{"formula": "ilmenite NiTiO3", "measured": "ordered moment = 2.2 μB (trigonal, for Ni, 4.2 K)", "xc": "GGA-PBEsol", "remark": "not the ground state", "largest spin moment on one atom [μB]": 1.506}
{"formula": "CuZrI6", "sg": "C2", "xc": "r2SCAN+D3(BJ)", "largest spin moment on one atom [μB]": 0.351}
{"formula": "1T-Li2NiO2", "xc": "LAK", "largest spin moment on one atom [μB]": 1.655}
{"formula": "Cs2VCl4Br2", "sg": "I4/mmm", "xc": "HSE", "largest spin moment on one atom [μB]": 1.057}
{"formula": "(110) Ag2PdCoF6 surface", "sg": "P-1", "case": "t_film = 12.8 Å", "xc": "GGA-PBEsol", "largest spin moment on one atom [μB]": 2.812}
{"formula": "CsFeS2O8", "sg": "P-3", "xc": "DFT-LDA", "remark": "not the ground state", "largest spin moment on one atom [μB]": 4.147}
{"formula": "orthorhombic CuGeO3", "sg": "Pmma", "xc": "GAM", "remark": "not the ground state", "largest spin moment on one atom [μB]": 0.584}
{"formula": "CrPd5Te", "sg": "P4/mmm", "xc": "HSE", "remark": "not the ground state", "largest spin moment on one atom [μB]": 3.607}
{"formula": "Mo2VSe6", "sg": "Cm", "xc": "HSE", "largest spin moment on one atom [μB]": 1.323}
{"formula": "Ag2MnF6", "sg": "C2/m", "xc": "GGA-PBEsol", "largest spin moment on one atom [μB]": 2.554}
{"formula": "NiRe2O8", "sg": "P-3m1", "xc": "LDA+U", "largest spin moment on one atom [μB]": 1.712}
{"formula": "Cs3HSe2O8", "sg": "C2/m", "case": "substitutional phosphorus impurity at the oxygen site (P_O) (site 2 of 3), 12.5% P-doped", "xc": "r²SCAN", "remark": "doubtful: two programs disagree under PBEsol", "largest spin moment on one atom [μB]": 0.135}
{"formula": "(10-10) CdCo2F6 surface", "sg": "P-31m", "case": "t_film = 13.4 Å", "xc": "HSEsol", "largest spin moment on one atom [μB]": 2.733}
{"formula": "Mg4ZnNi3O8", "sg": "P-6m2", "xc": "HISS", "largest spin moment on one atom [μB]": 1.760}
{"formula": "NpOS", "sg": "P4/nmm", "xc": "HSE", "largest spin moment on one atom [μB]": 2.708}
{"formula": "BaHSI", "sg": "P63mc", "case": "neutral hydrogen vacancy (V_H), 32-site supercell", "xc": "PBE0", "remark": "doubtful: differences from other cells or methods may come from unequal k-meshes, smearings or other settings", "largest spin moment on one atom [μB]": 0.513}